Calculations on the (110) surface of BaCu9Ge4 in I4/mcm (ending in half a plane of Ba over CuGe) with DFT (r2SCAN) yield a surface energy σ of 1.19 J/m2. With DFT (r2SCAN), we obtain for As on N's site next to Mg on Ga's site in wurtzite GaN in P63mc (remark: As_N–Mg_Ga can rearrange into a lower defect) a metastable trap level E$_t$ − E$_v$ (2+/+) of -0.29 eV and a metastable trap level E$_t$ − E$_v$ (+/0) of 0.10 eV.